r2SCAN gives a (100)-oriented film of Au3Ag8 intermetallic (≈9-Å-thick layer, film plane {510} in the underlying cubic frame) a workfunction of 4.23 eV.

HSE06 predicts that the (311) surface plane of AuIn2 intermetallic (Fm-3m) (d_slab = 9.9 Å) has a workfunction of 4.30 eV.

PBEsol gives the (10-10) surface plane of Pd2AuAgSn4 intermetallic (P-3m1) (d_slab = 10.8 Å) a workfunction of 4.30 eV.

LDA gives the (110) surface of HfGe (Cmcm) (10.4 Å film) a workfunction of 3.59 eV.

HSE06 gives the (11-20) surface plane of Ti2Ru4PtAl3 intermetallic (R3m) (d_slab = 6.4 Å) a workfunction of 4.56 eV.

HISS gives the (100) surface of CaRhSi (P4/nmm) (4.1 Å film) a workfunction of 3.31 eV.

HISS+SOC gives a (001)-oriented film of RhPt2Bi4 intermetallic (thickness ≈ 12 Å, indices referred to the ordered cell, Sn substituted for the outermost Bi) a workfunction of 4.52 eV.

r2SCAN gives the (10-10) surface of Ti3Nb3Ge2Si (P-62m) (17.7 Å film) a workfunction of 4.11 eV.

HSE06 gives the (11-20) surface of Hf4SbAsP2 (P-6m2) (7.4 Å film) a workfunction of 4.03 eV.

HSEsol predicts that a (001)-oriented film of Ni4Au2Sn7 intermetallic (thickness ≈ 8 Å, indices referred to the ordered cell, In substituted for the outermost Sn) has a workfunction of 4.62 eV.

r2SCAN gives a (001)-oriented film of CeSbTe (approximately 9 Å thick, with S on the outermost Te sites) a workfunction of 4.47 eV.

EV93 predicts that a (0001)-oriented film of calcium metal (approximately 13 Å thick, with Cd on the outermost Ca sites) has a workfunction of 2.93 eV.

LDA gives the Ti4C2SSe (11-20) surface (P-6m2) (d_slab = 8.0 Å) a workfunction of 4.18 eV.

HSE06 predicts that the (001) surface plane of vanadium aluminum germanide (V8AlGe2) (C2/m) (d_slab = 5.6 Å) (remark: doubtful: a missing or small moment may come from starting with too little spin, or none) has a workfunction of 3.63 eV.

v2-sregTM predicts that the (10-10) surface plane of Sr2Cu3Al6 intermetallic (P-62m) (d_slab = 13.4 Å) has a workfunction of 3.03 eV.

LDA predicts that the (100) surface of Y2Pd2Au (P4/mbm) (3.7 Å film) has a workfunction of 4.03 eV.